Compound, System, Theory, Remark, Result
the gas-phase protolysis Al(CH3)3 + CH3CH(CH3)OH → Al(CH3CH(CH3)O)(CH3)2 + CH4, -, PBE0-D3(BJ)//ωB97X-D3(BJ), -, enthalpy change from reactants to products at 298 K -140.9 kJ/mol
gas-phase reaction AlH2(CH3O) → AlH2 + CH3O, -, optB88-vdW//PBE0-D3(BJ), not checked against measurements, molar enthalpy of reaction at 298 K 458.9 kJ/mol
gas-phase reaction cyclo[CH(CH3)CH2CH2CH2CH2CH2] → cyclo[CH(CH3)CH2CH2CH2CHCH] + H2, -, rev-vdW-DF2//PBE0-D3(BJ), not checked against measurements, molar enthalpy of reaction at 298 K 110.5 kJ/mol
the gas-phase reaction Sn(OEt)4 + H2O → Sn(OH)(OEt)3 + EtOH, -, PBE0-D3(BJ), not checked against measurements, "reaction enthalpy change, ΔH_rxn (298 K) 4.9 kJ/mol; reaction entropy change at 298 K, 1 bar 38 J/(mol K)"
the gas-phase protolysis MoCl5 + HI → MoCl4I + HCl, -, ωB97M-V//ωB97X-D3(BJ), this method missed its lab check on transition metals' reaction enthalpies, "enthalpy change from reactants to products at 298 K -7.5 kJ/mol; reaction Gibbs free energy (T = 100 °C, p = 1 bar) -6.7 kJ/mol; reaction Gibbs free energy (T = 200 °C, p = 1 bar) -6.3 kJ/mol; reaction Gibbs free energy (T = 300 °C, p = 1 bar) -5.8 kJ/mol; reaction Gibbs free energy (T = 400 °C, p = 1 bar) -5.2 kJ/mol"
gas-phase reaction cyclo[CH(SiI3)CHCHCHCH] → cyclo[CH(SiI2)CHCHCHCH] + I, -, ωB97M(2)//PBE0-D3(BJ), not checked against measurements, molar enthalpy of reaction at 298 K 298.0 kJ/mol
oxidative addition reaction IrCl3 + NH3 → IrH(NH2)Cl3 in the gas phase, -, ωB97M-V//ωB97X-D3(BJ), this method missed its lab check on transition metals' reaction enthalpies; a ground state's spin is unsure; strong spin-orbit coupling is left out, "enthalpy change from reactants to products at 298 K -43.3 kJ/mol; reaction Gibbs free energy (T = 100 °C, p = 1 bar) 17.8 kJ/mol; reaction Gibbs free energy (T = 200 °C, p = 1 bar) 33.9 kJ/mol; reaction Gibbs free energy (T = 300 °C, p = 1 bar) 49.8 kJ/mol; reaction Gibbs free energy (T = 400 °C, p = 1 bar) 65.4 kJ/mol"
the gas-phase ligand exchange InCl3 + Al(C2H5)3 → In(C2H5)Cl2 + Al(C2H5)2Cl, -, CCSD(T)//ωB97X-D3(BJ), not checked against measurements, enthalpy change from reactants to products at 298 K -82.5 kJ/mol
silylation channel of the gas-phase ScCl3 + SiH2Cl2 reaction leading to Sc(SiHCl2)Cl2 + HCl, -, PW6B95-D3(BJ)//ωB97X-D3(BJ), not checked against measurements, enthalpy change from reactants to products at 298 K 146.9 kJ/mol
the gas-phase protolysis MoOF4 + HCl → MoOClF3 + HF, -, r²SCAN-D4//ωB97X-D3(BJ), the same calculation in ωB97M-V missed its lab check on transition metals' reaction enthalpies, enthalpy change from reactants to products at 298 K 22.7 kJ/mol
gas-phase reaction SiMe(OMe)3 + NH3 → Si(NH2)(OMe)3 + CH4, -, ωB97M(2)//PBE0-D3(BJ), -, "reaction enthalpy change, ΔH_rxn (298 K) -65.3 kJ/mol"
gas-phase reaction AsH2(NHtBu) → AsH2(NH2) + Me2C=CH2, -, PBE0-D3(BJ), not checked against measurements, "reaction enthalpy change, ΔH_rxn (298 K) 73.8 kJ/mol; reaction entropy change at 298 K, 1 bar 181 J/(mol K)"
gas-phase reaction Al(iPr-amd)Cl2 → AlCl2 + iPr-amd, "iPr-amd: N,N'-diisopropylacetamidinate", optB88-vdW//PBE0-D3(BJ), not checked against measurements, molar enthalpy of reaction at 298 K 490.7 kJ/mol
gas-phase reaction Se(OEt)2 → SeH(OEt) + MeCHO, -, ωB97M-V//PBE0-D3(BJ), not checked against measurements, "reaction enthalpy change, ΔH_rxn (298 K) 17.1 kJ/mol; Gibbs energy change on reaction at 298 K and 1 bar -38 kJ/mol; Gibbs energy change on reaction at 500 K and 1 bar -77 kJ/mol; Gibbs energy change on reaction at 700 K and 1 bar -116 kJ/mol"
the gas-phase reaction Al(N(CH3)2)2(MeCp) → Al(N(CH3)2)(CH3N)(MeCp) + CH3, -, RPBE//PBE0-D3(BJ), not checked against measurements, molar enthalpy of reaction at 298 K 290.2 kJ/mol
gas-phase reaction cyclo[CH2CH2CH2CHCH] → cyclo[CH2CH2CHCHCH] + H, -, ωB97M-V//PBE0-D3(BJ), not checked against measurements, molar enthalpy of reaction at 298 K 349.1 kJ/mol
the gas-phase protolysis RhCp(CO)2 + CH3OH → Rh(CH3O)(CO)2 + CpH, -, PBE0-D3(BJ)//ωB97X-D3(BJ), the same calculation in ωB97M-V missed its lab check on transition metals' reaction enthalpies, enthalpy change from reactants to products at 298 K 175.7 kJ/mol
gas-phase reaction Ni(CH2CHCH2)2 → NiH(CH2CHCH2) + CH2CCH2, -, RPBE//PBE0-D3(BJ), not checked against measurements, molar enthalpy of reaction at 298 K 258.1 kJ/mol
gas-phase reaction Zn(OiPr)2 → ZnH(OiPr) + Me2CO, -, ωB97M(2)//PBE0-D3(BJ), not checked against measurements, "reaction enthalpy change, ΔH_rxn (298 K) 72.6 kJ/mol"
protonolysis channel of the gas-phase AlCl3 + HN(CH3)2 reaction leading to Al(N(CH3)2)Cl2 + HCl, -, CCSD(T)//ωB97X-D3(BJ), -, enthalpy change from reactants to products at 298 K 48.8 kJ/mol
gas-phase reaction Cu(P(CH3)3)(acac) → Cu(acac) + P(CH3)3, acac: acetylacetonate, optB88-vdW//PBE0-D3(BJ), not checked against measurements, molar enthalpy of reaction at 298 K 176.6 kJ/mol
the gas-phase reaction Ti(OiPr)4 + H2O → Ti(OH)(OiPr)3 + iPrOH, -, ωB97M(2)//PBE0-D3(BJ), not checked against measurements, "reaction enthalpy change, ΔH_rxn (298 K) 18.5 kJ/mol"
the gas-phase reaction Al(C2H5)3 → Al(C2H5)2 + C2H5, -, rev-vdW-DF2//PBE0-D3(BJ), not checked against measurements, molar enthalpy of reaction at 298 K 297.7 kJ/mol
formation of [IrH(SiHCl2)(acac)(CO)] by gas-phase oxidative addition of SiH2Cl2 to [Ir(acac)(CO)], acac: acetylacetonate, r²SCAN-D4//ωB97X-D3(BJ), the same calculation in ωB97M-V missed its lab check on transition metals' reaction enthalpies, enthalpy change from reactants to products at 298 K -278.5 kJ/mol